Simulation summary

compound & symmetry & case & functional & remark & result \\
\hline
bare monoclinic HfO2(-111) & - & surface Hf atom (bonded to 6 O, and to Cl of the adsorbate; 1.3 Å below the adsorbate-free surface's top heavy atom; one of 4 alike) beside the adsorbed product of the step ZrCl4 → ZrCl3* + Cl*, coverage 0.76 per nm² & PBEsol ΔSCF on r2SCAN+rVV10 geometries & its lab check passed, but had no case like this; the product may have lower forms; less sure for a transition metal in a compound & core-level Hf 4f7/2 binding-energy shift (relative to the substrate's own line) 0.15 eV \\
hydroxyl-terminated α-Al$_{2}$O$_{3}$(0001) at a bridging OH coverage of 15.3 nm⁻² & - & C atom (in a molecule with no bond to the surface; bonded to 3 C and Ru; one of 2 alike) of intact adsorbed Ru(EtCp)2, adsorbed at an areal density of 0.73/nm² & PBEsol ΔSCF on r2SCAN+rVV10 geometries & its lab check passed, but had no case like this & core-level C 1s binding energy (from the vacuum level of the adsorbate-free surface, calibrated to one measured line) 289.26 eV \\
amorphous In-Ga-Zn oxide (In:Ga:Zn = 3:2:1) & - & O atom (bonded to 2 In and 1 Ga; 3.46 Å from the defect) at interstitial H (charge -1; as a hydroxyl; nearest metals Ga at 2.3 Å, In at 2.3 Å, In at 2.6 Å, In at 2.9 Å and Ga at 2.9 Å) & HSE06 on r2SCAN geometries & such values missed their lab check; a learned potential made the glass; it may ionize in a larger cell; metals trap two of the electrons, and in HSE06 such forms are almost never as stable as charge +1 & quadrupole coupling C_Q of ¹⁷O 5.06 MHz \\
a single Co adatom on bare GaN(10-10) & - & unreacted with the surface & PBEsol & the same calculation in r2SCAN+rVV10 missed its lab check; the intact adatom is only metastable & binding energy against the free atom (positive if bound) 3.18 eV \\
180° ferroelectric domain wall parallel to (010) in the polar orthorhombic (Pca2_1) phase of ZrO$_{2}$ & - & wall model: tetragonal pattern reversed, polar layers in register (local Pbca symmetry), ε$_{biaxial}$ = -3% across the polar axis & r2SCAN+rVV10 & not checked against measurements & computed band gap (with the walls, on the supercell's k-mesh) 4.3 eV; valence band edge relative to a single domain's 0.00 eV \\
hexagonal Os & P6$_{3}$/mmc & suspended (0001)-oriented film, 1.08 nm in thickness,, 5 layers of atoms, upper face decorated with ordered nitrogen adatoms (7.7 nm⁻²), J ∥ [11$\bar{2}$0], T = 300 K & RPBE on rescaled r2SCAN geometries & not checked against measurements & ballistic conductance per width (Fermi level shifted by -0.2 eV) 13.7 G₀/nm; ballistic conductance per width (Fermi level shifted by -0.1 eV) 14.5 G₀/nm; ballistic conductance per width (Fermi level shifted by +0.1 eV) 15.1 G₀/nm; ballistic conductance per width (Fermi level shifted by +0.2 eV) 15.1 G₀/nm \\
GaN (wurtzite), Mg content 8.33% and Zr content 8.33% of cation sites & - & (0001) layer, 0% biaxial strain, one quasi-random Ga$_{40}$Mg$_{4}$Zr$_{4}$N$_{48}$ structure, lowest polarization-inversion path found with no constraint on the path, 48 formula units & r2SCAN+rVV10 & not checked against measurements & switching barrier 103.7 meV per formula unit \\
gas-phase dissociative electron attachment e⁻ + Sb(OH)(OiPr)2 → Sb(OH)(OiPr)⁻ + OiPr & - & - & r2SCAN-D4//ωB97X-D3(BJ) & not checked against measurements & thermochemical threshold energy at 0 K 2.12 eV \\
gallium zinc oxide (amorphous, 2 Ga per 1 Zn) & - & 12 O atoms (those within 4 Å of the defect) at an O vacancy (charge 0; the missing O was bonded to 2 Ga and 1 Zn; nearest metals Ga at 1.4 Å, Ga at 1.7 Å, Zn at 2.3 Å, Ga at 3.1 Å and Ga at 3.1 Å) & r²SCAN & not checked against measurements; a learned potential made the glass & mean initial-state O 1s binding-energy shift (relative to the same atoms without the defect) 0.06 eV \\
indium zinc oxide (amorphous, 2 In per 1 Zn) & - & O atom (bonded to 2 In and 2 Zn; 3.57 Å from the defect) at interstitial H (charge +1; as a hydroxyl; nearest metals Zn at 2.4 Å, In at 2.6 Å, In at 2.8 Å, In at 2.9 Å and In at 3.0 Å) & r²SCAN & not checked against measurements; a learned potential made the glass; the structure isn't a minimum in HSE06; without the cell's charged background, about 0.2 eV higher per unit of positive charge; with the core hole its sign may differ & initial-state O 1s binding-energy shift (relative to its element's mean in the defect-free film) 0.50 eV; initial-state O 1s binding-energy shift (relative to the same atom without the defect) 0.21 eV \\
β-Si$_{3}$N$_{4}$(0001) with surface densities of 6.0 nm⁻² for NH$_{2}$ and 6.0 nm⁻² for NH & - & band of the antisymmetric Mo-F stretch of F bonded to Mo (2 modes per cell) at the reacting site after the step N-MoF5* + N2H4 → N-MoF4(NHNH2)* + HF (earlier: MoF6 binds at N-H and loses F as HF; one surface proton had also moved), computational cell 1.5 nm² in area & PBEsol & not checked against measurements; the product may have lower forms; less sure, as it couples to atoms that were held & infrared intensity (per cell, field normal to the surface) 57 km/mol \\
tetragonal SnZn$_{2}$O$_{4}$ & P4$_{1}$22 & rhenium dopant on a zinc site (Re$_{Zn}$), at the 4a Wyckoff position with 6 O nearest neighbours, average distance 2.13 Å & HSE06 & a further charge may be stable & highest stable charge 4 e; lowest stable charge 0.00 e \\